Calculations on D019 MoIr3 with HSEsol+SOC yield an electronic density of states near the Fermi level (within about 0.2 eV) of 0.439 states/eV per atom.
Calculations on Y2SiS in I4_1/amd with DFT (r2SCAN) yield an electronic density of states near the Fermi level (within about 0.2 eV) of 0.167 states/eV per atom.
With hybrid DFT (HSE06), we obtain for CaLaRu2Sn2 in P4mm (under biaxial strain of +1.5% in the (001) plane) an electronic density of states near the Fermi level (within about 0.2 eV) of 0.429 states/eV per atom, a strain-induced change in total energy of 6.320 meV per atom and a mean in-plane stress σ_∥ (positive = tensile) of 2.789 GPa.
Calculations on Ba2IrZnN in P4/mmm with HISS+SOC yield an electronic density of states near the Fermi level (within about 0.2 eV) of 0.409 states/eV per atom.
Calculations on Ti3Au in I4/mmm (in the Ti3Cu lattice) with optB88-vdW yield an electronic density of states near the Fermi level (within about 0.2 eV) of 1.337 states/eV per atom.
Calculations on Ba2Rh2Si3Ge3 in C2 (under uniaxial strain of -0.75% in the [001] direction) with DFT (r2SCAN) yield an electronic density of states near the Fermi level (within about 0.2 eV) of 0.400 states/eV per atom, a strain-induced change in total energy of 0.442 meV per atom and a tension-positive uniaxial stress of -0.889 GPa.
With DFT (r2SCAN), we obtain for Au2ZnGeSe4 in I-42m an electronic density of states near the Fermi level (within about 0.2 eV) of 0.049 states/eV per atom.
Calculations on Cs2RbWCl6 in Fm-3m with r2SCAN+D3(BJ) yield an electronic density of states near the Fermi level (within about 0.2 eV) of 1.405 states/eV per atom.
Calculations on Mo2TiS3Se3 in P3m1 (in the Hf2TiS3Se3 lattice) with rVV10 yield an electronic density of states near the Fermi level (within about 0.2 eV) of 0.574 states/eV per atom.
With SG4, we obtain for Sc4In2AsTe in Cmmm an electronic density of states near the Fermi level (within about 0.2 eV) of 0.675 states/eV per atom.
With HSE03, we obtain for ZrNbIn in I4mm an electronic density of states near the Fermi level (within about 0.2 eV) of 0.880 states/eV per atom and an average Fermi velocity of 2.650 10⁵ m/s.
Calculations on PtIrNi2Al4 in Pmm2 with DFT (LDA) (remark: doubtful: the k-mesh, or the interpolation on it, may be too coarse) yield an electronic density of states near the Fermi level (within about 0.2 eV) of 0.337 states/eV per atom.
Calculations on MgTaCo2 in P4/mmm with hybrid DFT (HSE06) yield an electronic density of states near the Fermi level (within about 0.2 eV) of 0.331 states/eV per atom, a spin polarization near the Fermi level of -3.37 % and a largest local spin magnetic moment μ_spin of 1.565 μ_B.
With HSEsol, we obtain for antiperovskite Co3ZnC an electronic density of states near the Fermi level (within about 0.2 eV) of 0.603 states/eV per atom, a spin polarization near the Fermi level of -39.96 % and a largest local spin magnetic moment μ_spin of 1.215 μ_B.
With DFT (PBEsol), we obtain for SnFe3Ge2 in P6/mmm an electronic density of states near the Fermi level (within about 0.2 eV) of 1.069 states/eV per atom, a spin polarization near the Fermi level of -65.33 %, a Voigt–Reuss–Hill shear modulus of 70.84 GPa, a Young's modulus E in the Hill approximation of 185.6 GPa, an elastic stiffness c11 of 268.9 GPa and an elastic stiffness c12 of 161.5 GPa.
With DFT (r2SCAN), we obtain for Li6InSn in P-6m2 an electronic density of states near the Fermi level (within about 0.2 eV) of 0.387 states/eV per atom.